crystal & space group & system & functional & remark & density of states N(E) averaged over approximately E$_{F}$ ± 0.2 eV [states/eV per atom] & spin polarisation near the Fermi level [%] & highest spin moment of any atom [μ_B] \\
\hline
OV & P$\bar{6}$2m & lattice fixed to that of TiO & TASK & doubtful & 1.040 & 52.11 & 2.287 \\